DFT results

According to DFT (LDA), orthorhombic B7InP8 in Imm2 (remark: doubtful: it includes the strain energy of another functional's geometry) has an enthalpy of formation of 0.34 eV/atom.
According to PET-OMat-S (machine-learned potential), orthorhombic C2HfZr in Imma has an enthalpy of formation of -0.96 eV/atom.
According to DFT-PBE, tetragonal BaCaO4Ru in I4mm has an enthalpy of formation of -2.02 eV/atom.
At the PET-OMat-S (machine-learned potential) level, 6H-silicon carbide (remark: doubtful: it includes the strain energy of another functional's geometry) shows an enthalpy of formation of -0.26 eV/atom. When it is measured, the formation enthalpy is -0.338 eV/atom (6H, 298 K).
At the SCAN level, tetragonal CdMgO2 in P4/mmm (remark: doubtful: it includes the strain energy of another functional's geometry) shows an enthalpy of formation of -1.99 eV/atom.
According to MACE-MPA-0 (machine-learned potential), Sc2ReO5 in P4/n has an enthalpy of formation of -2.77 eV/atom.
At the MACE-MPA-0 (machine-learned potential) level, cubic O6OsSr2Zn in Fm-3m shows an enthalpy of formation of -2.05 eV/atom.
According to DFT-PBEsol, trigonal GaN3ScY in P3m1 (remark: doubtful: it includes the strain energy of another functional's geometry) has an enthalpy of formation of -1.31 eV/atom.
At the DFT-r2SCAN level, triclinic CuH12N2O6Si in P-1 (remark: doubtful: it includes the strain energy of another functional's geometry) shows an enthalpy of formation of -1.00 eV/atom.
According to rSCAN, hexagonal GaInSe2 in P-6m2 (remark: doubtful: it includes the strain energy of another functional's geometry) has an enthalpy of formation of -0.66 eV/atom.
According to PET-OMat-S (machine-learned potential), trigonal HgS4Zn3 in P3m1 has an enthalpy of formation of -0.62 eV/atom.
According to rev-vdW-DF2, rhombohedral InN2Sc in R-3m has an enthalpy of formation of -0.99 eV/atom.
At the DFT-PBE level, monoclinic Ga2N6Sc3Y in Cm (remark: doubtful: it includes the strain energy of another functional's geometry) shows an enthalpy of formation of -1.25 eV/atom.
According to DFT-PBE, trigonal Hg8S7Se in P3m1 (remark: doubtful: it includes the strain energy of another functional's geometry) has an enthalpy of formation of -0.11 eV/atom.
According to DFT-PBE, trigonal MoN2Ti in P-3m1 has an enthalpy of formation of -0.99 eV/atom.
At the DFT-PBEsol level, tetragonal Co2Cu3Ni3 in P4mm (remark: doubtful) shows an enthalpy of formation of 0.03 eV/atom.